Simulation summary

tetragonal NpGaGe2 (space group #123) / DFT-PBEsol / Hubbard-I f-to-conduction-band excitation energy: 0.7 eV
orthorhombic SrGd2O4 (space group #62) / DFT-PBEsol / Hubbard-I f-to-conduction-band excitation energy: 8.8 eV
monoclinic NpNbO4 (space group #15) / DFT-PBEsol / Hubbard-I f-to-conduction-band excitation energy: 2.2 eV
orthorhombic TbSeBr (space group #59) / DFT-PBEsol / Hubbard-I f-to-conduction-band excitation energy: 3.8 eV